{"formula": "Zn6S3SeTe2", "sg": "No. 156", "xc": "r²SCAN", "unit cell dimension a [angstrom]": 4.019, "lattice parameter c [angstrom]": 19.70, "ρ [g cm⁻³]": 4.956, "mean nearest-neighbour (NN) spacing [angstrom]": 2.417}
{"formula": "PS", "sg": "No. 15", "case": "at a pressure of 1 GPa", "xc": "HSE06+D3", "calculated minimum vertical band gap [eV]": 2.926}
{"formula": "La2RuGe", "sg": "No. 38", "xc": "GGA-PBEsol", "lowest ω_opt(Γ) (< 0 if imaginary) [1/cm]": 66.17, "electron-phonon coupling constant λ": 0.775, "electron mean free path at 300 K [nm]": 2.236}
{"formula": "YZn3Sb3", "sg": "No. 194", "xc": "GGA-PBEsol", "D(E) averaged from about 0.4 eV below to about 0.4 eV above EF [states/eV per atom]": 0.174}